{"formula": "Sr4Ba5", "sg": "I4/mmm", "xc": "r2SCAN meta-GGA", "calculated VBM–CBM gap [eV]": 0.00}
{"formula": "CeSc3(BO3)4", "sg": "R32", "xc": "HSE06 hybrid DFT", "calculated VBM–CBM gap [eV]": 4.79}